Simulation summary

[HSE06 on r²SCAN+rVV10 geometries] m-Hf0.5Zr0.5O2 (001) slab in vacuum (P21/c, 6 cation layers), alternating planes of hafnium and zirconium, lateral lattice allowed to relax, areas as originally cut, pristine surfaces (remark: not checked against measurements): parent bulk phase energy with the monoclinic (P21/c) bulk set to zero = 0.1 meV per cation
[r²SCAN] amorphous indium-zinc oxide (1:3 In:Zn), Zn atom (bonded to 4 O at 1.92 to 2.08 Å), defect-free, melt-quenched sample 1 (remark: such values missed their lab check; a learned potential made the glass): electric quadrupole interaction constant C_Q(⁶⁷Zn) = 24.4 MHz, asymmetry parameter η of the electric field gradient tensor = 0.69
[HSE] N dangling bond (backed by two Si) with added H near the interface of SiO2 on Si3N4, at a depth of 5.1 Å in amorphous Si3N4 from interface 1 (remark: one site in one model; a lower structure may be missing; not checked against measurements): hydrogen binding energy (positive when bound, relative to the free atom) for a charge-conserving reaction at q = 0 = 4.76 eV, binding energy of H relative to a free H atom (positive if bound), Fermi level at the VBM of amorphous Si3N4 = 4.76 eV, E_b(H) at E_F = midgap of a-Si3N4 (vs. free H atom, E_b > 0 means bound) = 3.81 eV, energy released on binding a free H atom, with the Fermi level at the conduction-band minimum of amorphous Si3N4 = 0.62 eV
[binary-encounter-Bethe (BEB) theory on Hartree-Fock orbitals with an ωB97M-V threshold] gaseous Ir(NMe2)2, name: bis(dimethylamido)iridium (remark: not checked against measurements; its ionization threshold is unsure; Hartree-Fock's electronic state may differ from DFT's): Maxwell-averaged electron ionisation rate coefficient ⟨σv⟩ at T_e = 2 eV = 8.4e-16 m³/s, Maxwell-averaged electron ionisation rate coefficient ⟨σv⟩ at T_e = 3 eV = 5.5e-15 m³/s, Maxwell-averaged electron ionisation rate coefficient ⟨σv⟩ at T_e = 5 eV = 3.1e-14 m³/s, Maxwell-averaged electron ionisation rate coefficient ⟨σv⟩ at T_e = 10 eV = 1.5e-13 m³/s
[r²SCAN+rVV10] bare W(110) slab, tetrakis(dimethylamido)molybdenum adsorbed on a full inhibitor layer of bis(dimethylamino)dimethylsilane (bound by SiMe2(NMe2)2 → SiC4H12N* + C2H6N*; 1.3 per nm²), 1.48 nm² supercell (remark: not checked against measurements): non-dissociative adsorption energy (negative if bound) = -0.67 eV
[r²SCAN+rVV10] amorphous SiO2 with 4.1 OH per nm², reaction O-H* + WF6 → O-WF5* + HF at a full inhibitor layer of (dimethylamino)trimethylsilane (bound by SiMe3(NMe2) + H* → SiC3H9* + C2H7N; 2.8 per nm²), less one molecule per cell,, 1.45 nm² cell (remark: not checked against measurements; one patch of a glass that a learned potential made; the slab has a lower form): E_TS relative to the separated reactants = 0.56 eV, activation barrier from the adsorbed state = 0.97 eV, transition-state energy difference between the inhibited and uninhibited surfaces (inhibited − uninhibited, each at its best site) = 0.61 eV, ΔE_rxn (separated reactants → adsorbed products) = 0.00 eV, reaction energy including product desorption, relative to the separated reactants = 0.14 eV
[HSE] an O vacancy near the interface of amorphous HfO2 on amorphous InGaZn4O7, 0.9 Å into the amorphous InGaZn4O7 from interface 2, total charge +2, reaction: H in the O vacancy + H on a nearby anion → the vacancy + H2 (remark: one path at one site in one model; the H2 is bound to the site; an end point may not be fully relaxed; the end is hardly a minimum; more than one step, with one saddle converged; not checked against measurements): reverse reaction barrier = 0.02 eV
[r²SCAN + T-matrix and Boltzmann transport] Ge-I, interstitial B, 1×10²⁰ cm⁻³ of defects in the +1 charge state, neglecting phonon-carrier scattering (remark: this method missed its lab check on dopants that give free carriers): phonon thermal conductivity k_ph at room temperature for a Casimir length of 20 nm = 6.26 W/(m·K), phonon thermal conductivity k_ph at room temperature for a Casimir length of 100 nm = 11.8 W/(m·K), phonon thermal conductivity k_ph at room temperature for a Casimir length of 1000 nm = 21.6 W/(m·K)
[r²SCAN] rock-salt MgO, Pd dopant on a Mg site, most stable geometry for each charge state (remark: the supercell may bias an open shell's anisotropy; not checked against measurements): lowest eigenvalue of the elastic dipole tensor in charge state +1, with the Fermi level at the VBM (positive for lattice expansion) = 2.2 eV, intermediate principal component of the defect elastic dipole in charge state +1, Fermi energy at the valence-band maximum, positive for a defect that expands the host = 2.2 eV, elastic dipole tensor, max. principal value (q = +1, E_F at VBM, > 0 for expansion) = 8.0 eV
[HSE06 on r²SCAN geometries] amorphous In-Ga-Zn oxide (In:Ga:Zn = 1:3:2), O atom (neighbours Ga at 1.84 Å (which has 4 O), Ga at 1.87 Å (3 O), Ga at 1.93 Å (5 O); 2.26 Å from the defect) at an O vacancy (charge +1; the missing O was bonded to 1 Ga and 3 Zn; nearest metals Zn at 1.4 Å, Ga at 1.6 Å, Ga at 3.2 Å, Zn at 3.2 Å and Ga at 3.6 Å) (remark: not checked against measurements; a learned potential made the glass; this form is never the stable one in HSE06): isotropic hyperfine interaction constant of the ¹⁷O nucleus = -45.7 MHz, smallest-magnitude ¹⁷O A-tensor principal component = -33.8 MHz, principal ¹⁷O hyperfine coupling constant of intermediate magnitude = -34.0 MHz, ¹⁷O hyperfine principal value (largest in magnitude) = -69.5 MHz
[r²SCAN+rVV10] originally bare TiN(100) in which 2.8 N per nm² were replaced by 3 Cl apiece, 0.71 nm² surface cell (remark: a rebuilt layer, which a real surface needn't reach; from a provisional projection): baseline mean ICOHP per surviving Ti–N back bond, prior to modification, surface Ti that goes on to bond 1 added Cl = -3.46 eV, mean ICOHP of remaining titanium–nitrogen back bonds after the modification at surface Ti attached to 1 added Cl = -3.52 eV
[RPBE//rev-vdW-DF2] CH3NCCH2 adsorbed on the Al/Sc-terminated Al3Sc(111) surface (remark: the same calculation in rev-vdW-DF2 missed its lab check): adsorption energy E_ads (negative = bound) = -1.40 eV, E_f [CH4(g)/NH3(g)/H2(g) reference] = 3.97 eV
[r²SCAN] N4Si3 (P63/m), β-Si3N4 structure, equibiaxial tensile strain in the (10-10) plane, out-of-plane lattice relaxed: in-plane normal stress in the [0001] direction at the highest stress (tensile positive, compressive negative) = 47.9 GPa, normal stress along the in-plane direction transverse to [0001] at the highest stress (tensile positive, compressive negative) = 40.9 GPa, smallest silicon–nitrogen separation at maximum stress between atoms that were neighbours at zero strain = 1.73 Å, longest Si-N distance at maximum stress among pairs that are neighbours in the undeformed lattice = 1.92 Å
[transition-state theory on rev-vdW-DF2//r²SCAN+rVV10] Cu2O(100) with 5.6×10¹⁴ cm⁻² bridging OH (copper native oxide model), reaction O-H* + MoCl5 → O-MoCl4* + HCl, surface cell area 1.43 nm², p = 10 Pa (remark: this method missed its lab check on sticking probabilities; a lower path may exist; an electron probably moves on adsorption; includes a rearrangement of the surface): Arrhenius E_a of the reaction from the adsorbed state at 250 °C = 0.25 eV, decadic logarithm of the rate coefficient in s⁻¹ for reaction out of the adsorbed state at 250 °C = 11.1
[r²SCAN] Zn at the [1-210](20-21) STGB in hcp Ru (tilt axis [1-210], boundary plane (20-21)), X_Ru substitutional at the GB, distance to GB plane 2.2 Å, one X atom per 0.72 nm² (remark: this method missed its lab check): E_seg vs. substitutional solute in bulk Ru (E_seg < 0: segregation favored) = -0.33 eV
[a mean-field microkinetic model on rev-vdW-DF2 (worse than guessing on published processes)] thermal ALD of Mo on Mo(111) from Mo((CH3)3CN)2(N(CH3)2)2, then H2O, doses: 10 Pa for 2 s then 100 Pa for 10 s, with 5 s purges (remark: this model missed its lab check; the model has no sink for the precursor's carbon, so any that stays limits growth; saturation is unsure, as dense layers rebuild the surface; no growth of Mo, with solid C favoured; that may be false, as this functional puts deposition too far uphill): net per-cycle Mo growth at 100 °C = 0.00 atoms/nm²